Computed values

Mo2WS4Te2 in Cm, #8 was studied in rVV10, where its lattice parameter a equals 13.40 Å, its b-axis length equals 3.339 Å, its unit-cell parameter c equals 10.28 Å, its theoretical density equals 6.603 g/cm3, its average distance from each atom to its closest neighbor equals 2.502 Å and its conventional unit-cell parameter β equals 123.9 °.